Computed values

PBEsol (partly with r²SCAN force constants) + T-matrix and Boltzmann transport run on B3 aluminium phosphide, B-for-P substitution (B_{P}), 1×10^20 uncharged defects per cm³, each with 2 unpaired electrons (remark: the same calculation in r2SCAN missed its lab check; leaves out scattering by the defect's spin or reorientation; rough, as its electronic state depends on the k-points) finished: average phonon-defect scattering rate at 1 THz due to the mass difference only = 0.022 ns⁻¹, average phonon-defect scattering rate at 1.5 THz due to the mass difference only = 0.12 ns⁻¹, average phonon-defect scattering rate at 2 THz due to the mass difference only = 0.41 ns⁻¹, average phonon-defect scattering rate at 3 THz due to the mass difference only = 3.3 ns⁻¹, average phonon-defect scattering rate at 4 THz due to the mass difference only = 14 ns⁻¹, average phonon-defect scattering rate at 6 THz due to the mass difference only = 39 ns⁻¹
DFT-PBEsol run on Sn_4 cluster on monolayer MoTe2, most stable cluster geometry obtained, surface reaction not included (remark: the same calculation in r2SCAN+rVV10 missed its lab check; the program warned about an electronic state) finished: binding energy per atom relative to free atoms (positive = bound) = 2.71 eV
hybrid DFT (HSE06) run on S_C with added H near the interface of SiO2 on the 4H polytype of SiC, (11-20) face, 2.2 Å into the 4H-SiC from interface 1 (remark: one site in one model; this method missed its lab check) finished: isotropic 29Si hyperfine parameter at the most spin-polarized atom in charge state 0 = -36.7 MHz
r²SCAN+rVV10 run on Al- and V-codoped o-HfO2 (Pca2₁), Al at 6.25% and V at 6.25% of the cation sublattice, zero external stress, single Hf28Al2V2O64 SQS cell, concerted ferroelectric switching by O migration across the cation layers via Pbcm (remark: this method missed its lab check; real films switch at far lower fields) finished: Ec (intrinsic, max. path slope, forward) = 12.3 MV/cm, backward intrinsic coercive field (maximum-slope estimate from the switching path) = 13.4 MV/cm
HISS run on V_O in a-In-Ga-Zn-O (In:Ga:Zn = 3:1:1), Fermi level at the conduction band minimum (CBM), statistics over 30 possible electron trap sites (remark: a learned potential made the glass; not checked against measurements) finished: percentage of sites with q = 0 as the lowest-energy charge state = 57 %, percentage of sites with q = +2 as the lowest-energy charge state = 43 %
binary-encounter-Bethe (BEB) theory on G0W0 levels//ωB97X-D3(BJ) run on gaseous SnH3(NiPr2), name: (diisopropylamido)trihydridotin (remark: not checked against measurements) finished: Maxwellian electron-impact ionization rate coefficient at Te = 2 eV = 7.4e-16 m³/s, Maxwellian electron-impact ionization rate coefficient at Te = 3 eV = 5.6e-15 m³/s, Maxwellian electron-impact ionization rate coefficient at Te = 5 eV = 3.5e-14 m³/s, Maxwellian electron-impact ionization rate coefficient at Te = 10 eV = 1.8e-13 m³/s
a mean-field microkinetic model on r²SCAN+rVV10//rev-vdW-DF2 (worse than guessing on published processes) run on W thermal ALD process WOCl4/CH3CH2I/H2 on W(110), doses: 10 Pa for 2 s then 100 Pa for 10 s then 100 Pa for 10 s, with 5 s purges (remark: this model missed its lab check; no growth of W; that may be false, as this functional puts deposition too far uphill) finished: net W growth per cycle at 100 °C = 0.00 atoms/nm², net W growth per cycle at 200 °C = 0.00 atoms/nm², net W growth per cycle at 300 °C = 0.00 atoms/nm²
RPBE//rev-vdW-DF2 run on surface-bound AlH2Cl on aluminum-terminated NiAl(100) (remark: the same calculation in rev-vdW-DF2 missed its lab check) finished: Ead (negative = bound) = -2.20 eV, reaction energy of formation from solid aluminum, gaseous HCl and gaseous H2 = -2.41 eV
DFT (r2SCAN) run on planar-constrained hexagonal h-AlN with 16.7% of the cations replaced by Ca and 16.7% by Hf, on a wurtzite-phase (0001) template at -2% epitaxial strain, single quasirandom Al32Ca8Hf8N48 supercell (remark: not checked against measurements) finished: unit-cell edge length a = 3.236 Å, lattice parameter c = 4.882 Å
r²SCAN ΔSCF on HSE06 geometries run on SiO2 on Si0.75Ge0.25(001) strained to Si, Si atom (bonded to 3 Si at 2.32 to 2.37 Å and 1 Ge at 2.41 Å; 3.9 Å from the defect's centre; 6.3 Å into the Si0.75Ge0.25 from the interface) at a Ge vacancy (charge -2; 6.3 Å into the Si0.75Ge0.25 from the interface) in a stack (remark: atoms' shifts narrowly missed their lab check; one small model of the interface; the alloy is an ordered stand-in; the frozen core made Si's shifts 12% too large in test molecules) finished: Si 2p BE shift vs. the same atom without the defect = -0.82 eV
LAK on r²SCAN geometries run on amorphous Ga-Zn oxide (Ga:Zn = 1:1), O atom (bonded to 1 Ga and 2 Zn; 2.35 Å from the defect) at an O vacancy holding one H (charge -1; as H on metal; the missing O was bonded to 2 Ga and 2 Zn; nearest metals Ga at 1.7 Å, Zn at 2.1 Å, Ga at 2.3 Å, Zn at 2.4 Å and Zn at 2.8 Å) (remark: such values missed their lab check; a learned potential made the glass; it may ionize in a larger cell; metals trap two of the electrons) finished: C_Q (e²qQ/h) of ¹⁷O = 4.34 MHz
r²SCAN with semicore states run on amorphous InZnO_x (In/Zn = 5/1), O atom (bonded to 3 In at 2.08 to 2.14 Å), no defects, quench #4 (remark: such values missed their lab check; a learned potential made the glass) finished: C_Q (e²qQ/h) of ¹⁷O = 4.92 MHz
hybrid DFT (HSE06) run on 3C-silicon carbide [F-43m], Cu-for-Si substitution (Cu_{Si}), spin magnetic moments of 2 and 1 μB in charge states -1 and -2, respectively (remark: the spin is unsure; such energies were too low in their lab check) finished: Franck-Condon photoionization energy for electron release from charge -2 = 0.56 eV, photon energy of vertical emission on hole capture at charge -2, if radiative = 1.67 eV, vertical optical transition energy for hole ionization at q = -1 = 2.21 eV
HSE06 on r²SCAN geometries run on amorphous In-Zn oxide (In:Zn = 1:1), In atom (bonded to 6 O; 2.76 Å from the defect) at interstitial H (charge +1; as a hydroxyl; nearest metals Zn at 2.5 Å, Zn at 2.5 Å, Zn at 2.5 Å, In at 2.7 Å and In at 2.8 Å) (remark: such values missed their lab check, which had only other elements; a learned potential made the glass; includes a lasting rearrangement of the glass) finished: ¹¹⁵In nuclear quadrupole coupling constant (C_Q) = -111 MHz
rev-vdW-DF2 run on Cl adatom on Co/Si-terminated CoSi(100) at an initial I coverage of 5.1 nm⁻², cell cross-section 1.17 nm^2 (remark: the layer rearranges into a higher form than its reference, and a lower one may exist; the search may have missed a lower arrangement of the layer) finished: nearest-neighbour Cl_ads–Si_surf distance = 2.12 Å
ωB97M-V//r²SCAN+rVV10 run on CuCl(s) [F-43m], etch reaction CuCl(s) + PEt3(g) → CuCl(PEt3)(g) (remark: only r2SCAN+rVV10 has a lab check's verdict) finished: overall reaction energy per atom removed = 0.03 eV
RPBE//rev-vdW-DF2 run on the reaction Hf(NH3)F4* → Hf(NH2)F4* + H* on Hf/N-terminated HfN(100) finished: activation barrier relative to the adsorbed reactant = 1.20 eV
binary-encounter-Bethe (BEB) theory on G0W0 levels//ωB97X-D3(BJ) run on gaseous GaHMeCl, name: chlorohydrido(methyl)gallium (remark: not checked against measurements) finished: Maxwellian electron-impact ionization rate coefficient at Te = 2 eV = 2e-16 m³/s, Maxwellian electron-impact ionization rate coefficient at Te = 3 eV = 1.9e-15 m³/s, Maxwellian electron-impact ionization rate coefficient at Te = 5 eV = 1.3e-14 m³/s, Maxwellian electron-impact ionization rate coefficient at Te = 10 eV = 7.1e-14 m³/s
DD-r²SCAN run on diamond-cubic germanium, N–O defect pair (N_{Ge}–O_{i}), spin magnetic moments of 1 and 0 μB in charge states 0 and -1, respectively (remark: from an extrapolated curve; such values missed their lab check) finished: E_rel (q = 0, from the q = -1 geometry) = 0.33 eV, S (q = 0, from the q = -1 geometry) = 22
r²SCAN+rVV10 run on (010) surface of α-MoO3 with 5.4 HBr per nm² adsorbed on the clean surface, 1.29 nm^2 surface supercell (remark: a rebuilt layer, which a real surface needn't reach; the slab may be too thin) finished: Ev of the slab's upper half relative to E_vac = -7.73 eV, CBM of the slab's upper half vs. vacuum = -6.32 eV
DFT (r2SCAN) run on tantalum mononitride [P-6m2], chlorine trapped by the nitrogen vacancy, Cl adjacent to 6 Ta and 8 N, including the cost of creating the N vacancy, relative to gas-phase Cl2 and pure nitrogen (remark: not checked against measurements) finished: solution energy E_sol excluding zero-point energy = 5.70 eV, dissolution energy including zero-point vibrational energy = 5.77 eV
DD-PBE0 on HSE06 geometries run on hafnium dioxide [Pca21], Ti–Zr defect pair (Ti_{Hf}–Zr_{Hf}), charge -1, spin 1/2, about C1 symmetry, nucleus: Ti with 7 O at 2.03 to 2.39 Å, part of the defect and with the most spin (remark: not checked against measurements; the electron may be partly the host's own) finished: nuclear quadrupole coupling constant CQ of ⁴⁷Ti = 58.2 MHz
PBE0-D3(BJ) on r²SCAN+rVV10 geometries run on SrTiO3 with an amorphous structure, reaction Ti-O + HCl → Ti-Cl + H-O of one molecule with one Ti-O bond, 3-bond average, typical sites (remark: the same calculation in r2SCAN+rVV10 missed its lab check on reaction energies; a learned potential made the glass; the search is unsure in glasses with a metal; at some sites the attacked bond doesn't fully break; at some sites it includes a lasting rearrangement of the glass) finished: energy change on reaction, starting from the free gas and the gas-free glass (negative when favoured) = -0.05 eV
PBE0-D3(BJ)/SMD//B3LYP-D4 with no outer waters run on aqueous conversion of [Bi(C2H6NO)(C2H8NO)(H2O)4]³⁺ (distorted pentagonal bipyramidal, singlet, ligand bound by 1 alcohol O, 1 alcohol OH and 1 amine N, protonated at amine N and coordinated alcohol O) to [Bi(C2H7NO)(C2H8NO)(OH)(H2O)4]³⁺ (pentagonal bipyramidal, singlet, ligand bound by 1 alcohol O and 1 alcohol OH, protonated at amine N ×2 and coordinated alcohol O), balanced by liquid water; ligand, in any protonation state: ethanolamine (remark: not checked against measurements) finished: standard Gibbs energy change (ΔG°, 25 °C) = 18.2 kJ/mol
r²SCAN+rVV10 run on α-cristobalite SiO2(101) with 4.9 single silanols per nm², reaction O-H* + SiCl4 + NMe3 → O-SiCl3* + NMe3·HCl (first ligand exchange), 1.63 nm² cell finished: equilibrium length of the product's newly created Si-O bond = 1.59 Å
PBEsol on HSE06 geometries run on SiO2 on Si(110), interstitial H (charge -1; 1.1 Å into the amorphous SiO2 from the interface; nearest its centre are H at 0.0 Å, Si at 1.5 Å and O at 2.4 Å) in a stack (remark: atoms' shifts narrowly missed their lab check; one small model of the interface) finished: defect-induced initial-state Si 2p core-level shift for one atom 1.5 Å from the defect center = -0.75 eV, defect-induced initial-state O 1s core-level shift for one atom 2.4 Å from the defect center = -0.53 eV, initial-state contribution to the defect-induced O 1s binding-energy shift ΔEB, averaged over 2 atoms at a distance of 2.9 Å from the defect center = -0.43 eV, defect-induced Si 2p core-level binding energy shift (initial-state approximation, single atom at 2.9 Å from the defect centre, lower-valued of 2 groups there) = -0.52 eV, defect-induced ΔEB(Si 2p) (initial state, one atom 2.9 Å from the defect center, higher of 2 distinct values there) = -0.43 eV, defect-induced initial-state O 1s core-level shift for one atom 3.1 Å from the defect center = -0.16 eV
PBEsol on HSE06 geometries run on wurtzite aluminum nitride, Sc–Ti defect pair (Sc_{Al}–Ti_{Al}), charge 0, spin 1/2, about Cs symmetry, nucleus: Sc with 4 N at 2.03 to 2.09 Å, part of the defect, 3.12 Å from the atom with the most spin (remark: not checked against measurements) finished: eQV_zz/h at the ⁴⁵Sc nucleus = -10.5 MHz
ωB97X-D3(BJ) run on TS for gas-phase protolytic ligand exchange between NbF5 and CH3C(O)OH forming Nb(CH3C(O)O)F4 with release of HF, reaction path with spin multiplicity 1 finished: breaking niobium–fluorine bond distance = 2.32 Å, breaking-bond Nb-F MBO = 0.30, breaking hydrogen–oxygen bond distance = 1.53 Å, breaking-bond H-O MBO = 0.11, forming Nb–O bond length = 2.11 Å, Mayer bond order of the forming Nb-O bond = 0.87
DFT-PBEsol run on iridium [Fm-3m], randomly distributed substitutional Sn on Ir sites, 12.0 for every 100 atomic sites of the perfect crystal finished: minimum interatomic distance r_min for Sn-Sn pairs = 2.82 Å, smallest separation between any tin atom and its nearest iridium neighbour = 2.64 Å, minimum interatomic distance r_min for Ir-Ir pairs = 2.62 Å
ωB97M-V//r²SCAN+rVV10 run on hydroxylated wurtzite ZnO(0001) (5.6 bridging OH nm⁻²), reaction O-H* + Ti(OiPr)4 → O-Ti(OiPr)3* + iPrOH (first ligand exchange), periodic surface cell, 1.08 nm² (remark: r2SCAN+rVV10 missed its lab check on barriers; the polar slab has an unscreened field) finished: overall activation energy, largest rise from any state to a later one, with desorption included = 0.89 eV
r²SCAN on HSE06 geometries run on zinc-blende boron nitride, N on the B site (N_{B}), charge +1, spin 1/2, about C3v symmetry, nucleus: B with 4 N at 1.54 to 1.63 Å, 3.12 Å from the atom with the most spin, mean of 6 alike finished: CQ(¹¹B) = 0.99 MHz, net spin within the atom's Voronoi cell = 0.002 electrons
DFT (r2SCAN) run on B-niobia [C2/c], interstitial Co atom (Co_{i}) finished: Bader charge of the Co atom in charge state +7 = 1.79 e, Bader charge of the Co atom in charge state +5 = 1.76 e, Bader charge of the Co atom in charge state +4 = 1.68 e, Bader charge of the Co atom in charge state +3 = 1.50 e, Bader charge of the Co atom in charge state +2 = 1.40 e, Bader charge of the Co atom in charge state +1 = 1.11 e